Simulation summary

LDA run on MgMnAu2 (Fm-3m) finished: magnetic moment = 0.97 μB/atom